Calculations on the (11-20) face of HgAs2 (No. 164) (9.2 Å film) with optB88-vdW yield a theoretical band gap of 0.70 eV.

Calculations on the (110) face of Zn2CuTi3 (No. 123) (5.9 Å film) with r2SCAN+D3(BJ) yield a density of states within about 0.2 eV of the Fermi level of 1.243 states/eV per atom.

Calculations on the (010) face of Au5Hf (No. 65) (6.0 Å film) with HSE06 yield a theoretical band gap of 0.00 eV.

With HISS, we obtain for Nb6NiCu (I4/mmm) a density of states within about 0.2 eV of the Fermi level of 0.719 states/eV per atom.

With r2SCAN, we obtain for the (100) face of Ga2Mg4Sr (No. 65) (4.5 Å film) a work function of 3.10 eV.

With HSE06, we obtain for SnAg2Se2Te (No. 36) a lattice constant a of 12.95 Å, a lattice constant b of 7.648 Å, a lattice constant c of 7.280 Å, a density of 5.713 g/cm³, a mean distance to the nearest neighbour of 2.609 Å and a shortest distance between two atoms of 2.511 Å.

Calculations on neutral Li_i in LiK2Sb (No. 63) (32-atom cell, from the pure elements) with r2SCAN+rVV10 yield a formation energy of 0.98 eV.

Calculations on the (110) face of Ga2NP (No. 26) (9.1 Å film) with HSE06 yield a theoretical band gap of 2.22 eV.

With PBEsol, we obtain for the (110) face of MoW2Ta (No. 99) (6.7 Å film) a theoretical band gap of 0.00 eV.

Calculations on magnesium tungsten oxide (MgWO4) (No. 88) with HSE06 yield an electron effective mass of 1.21 m_e.

Calculations on the (100) face of CuAg7 (No. 65) (19.4 Å film) with PET-OMat-S (machine-learned potential) yield a surface energy of 0.86 J/m2.

Calculations on ordered ZnP0.5Sb1.5 (No. 36) with PBEsol yield a density of states within about 0.4 eV of the Fermi level of 0.239 states/eV per atom.

With LDA, we obtain for the (11-20) surface of InGa4As2Sb3 (R3m) (6.4 Å film) an electron affinity of 4.70 eV.

With r2SCAN, we obtain for the (100) surface of NaAlSi (P4/nmm) (12.3 Å film) a surface energy of 0.68 J/m2.

With PBEsol, we obtain for the (001) face of Y6Mg2C (No. 12) (5.7 Å film) a theoretical band gap of 0.00 eV.

Calculations on RhCo3Ni2Al6 (C2/m) with HSE06 yield a theoretical band gap of 0.00 eV.

Calculations on the (100) surface of TaRh8 (I4/mmm) (8.1 Å film) with r2SCAN yield a mean distance to the nearest neighbour of 2.609 Å, a distance between the film's outermost nuclei of 6.637 Å and a shortest distance between two atoms of 2.581 Å.

Calculations on Sr4Po3S (No. 221) with r2SCAN yield a bulk modulus of 34 GPa.

With HSE03, we obtain for RuAgKCl6 (No. 149) a theoretical widest gap near the Fermi level of 1.206 eV, a theoretical gap between filled and empty levels of 1.183 eV and a largest spin moment on one atom of 1.506 μB.

With HSE06, we obtain for KPrTe4 (P4/nbm) (remark: doubtful) a theoretical band gap of 0.85 eV.

Calculations on Br_Se (site 1 of 3) in ordered Sc2S0.5Se2.5 (No. 12) (1 in 15) with BEEF-vdW (remark: doubtful: it includes the strain energy of another functional's geometry) yield a substitution energy of -0.42 eV.

Calculations on neutral Y_Zn in GaZn2Y3 (No. 123) (24-atom cell) with r2SCAN yield a density of states within about 0.4 eV of the Fermi level of 0.851 states/eV per atom.

With MACE-MPA-0 (machine-learned potential), we obtain for PbCaS2 (No. 123) a bulk modulus of 55 GPa.

With PET-OMat-S (machine-learned potential), we obtain for niobium subcarbide (Nb2C) (No. 164) a bulk modulus of 211 GPa.

Calculations on W_Ta (site 2 of 2) in Mo8Ta3 (No. 12) (1 in 9) with r2SCAN+rVV10 yield a density of states within about 0.4 eV of the Fermi level of 0.463 states/eV per atom.

Calculations on Co2TiZrGe2 (No. 31) with PET-OMat-S (machine-learned potential) yield a bulk modulus of 153 GPa.

With vdW-DF-cx, we obtain for K_Ba (9-fold site) in Pt2SrBa3O9 (No. 164) (1 in 6) a density of states within about 0.4 eV of the Fermi level of 0.677 states/eV per atom.

With SOGGA, we obtain for the (10-10) surface of Zr3Pt2AuAl3 (P-62m) (11.8 Å film) a surface energy of 2.26 J/m2.

With HSE06, we obtain for a neutral Ca vacancy in Ca6Ag16N (Im-3m) (46-atom cell, from the pure elements) (remark: doubtful: it includes the strain energy of another functional's geometry) a formation energy of 1.90 eV.

With r2SCAN, we obtain for NiIrSi (No. 129) a density of states within about 0.2 eV of the Fermi level of 0.769 states/eV per atom.

Calculations on Y3Zn2Al7 (C2/m) with r2SCAN yield a lattice constant a of 9.565 Å, a lattice constant b of 5.521 Å and a lattice constant c of 9.149 Å.

With WC, we obtain for the (0001) face of NiRh4 (No. 166) (10.7 Å film) a magnetic moment of 0.21 μB/atom.